monoclinic ordered In0.5Al0.5S (No. 8) | MACE-MPA-0 (machine-learned potential) | formation energy from the elements -0.78 eV per atom
cubic TiNiPtAl (No. 216) | RPA@r2SCAN | formation energy from the elements -0.78 eV per atom
tetragonal Pb2Ti2O5 (No. 123) | r²SCAN | formation energy from the elements -2.24 eV per atom
orthorhombic Au2ScInS4 (No. 17) | optPBE-vdW (remark: doubtful: it includes the strain energy of another functional's geometry) | formation energy from the elements -0.75 eV per atom